{"formula": "Mo2Co2NiSi4", "sg": "P3m1", "xc": "DFT-PBE", "atomic volume [Å^3/atom]": 14}
{"formula": "SrMgHfZrO6", "sg": "Pmm2, no. 25", "xc": "DFT-PBEsol", "atomic volume [Å^3/atom]": 14}
{"formula": "RuCoPd2Si8", "sg": "P4mm, no. 99", "case": "-3% (001) biaxial strain", "xc": "DFT-PBEsol", "atomic volume [Å^3/atom]": 14}
{"formula": "Ga4TeSe3", "sg": "P3m1, no. 156", "xc": "PBE+D3(BJ)", "atomic volume [Å^3/atom]": 26}
{"formula": "LiBaBi", "sg": "P-62m", "case": "+1% uniaxial strain along [0001]", "xc": "DFT-PBE", "atomic volume [Å^3/atom]": 34}
{"formula": "GeSi5N8", "sg": "I-4, no. 82", "xc": "GFN1-xTB (tight binding)", "atomic volume [Å^3/atom]": 11}
{"formula": "SrBiSbO6", "sg": "P312, no. 149", "xc": "DFT-PBE", "atomic volume [Å^3/atom]": 16}
{"formula": "Sn4Ge9Si3", "sg": "Cm, no. 8", "case": "-3% (100) biaxial strain", "xc": "TPSS", "atomic volume [Å^3/atom]": 25}
{"formula": "ScBiFe2O6", "sg": "R3, no. 146", "xc": "DFT-PBE", "atomic volume [Å^3/atom]": 12}
{"formula": "Ru7Rh3", "sg": "P-6m2, no. 187", "xc": "SevenNet-0 (machine-learned potential)", "atomic volume [Å^3/atom]": 14}
{"formula": "HfZr2SnO8", "sg": "Amm2, no. 38", "case": "+1% (010) biaxial strain", "xc": "DFT-PBE", "atomic volume [Å^3/atom]": 12}
{"formula": "GeTiO4", "sg": "Cmmm, no. 65", "xc": "rigid-ion Morse (force field)", "atomic volume [Å^3/atom]": 10}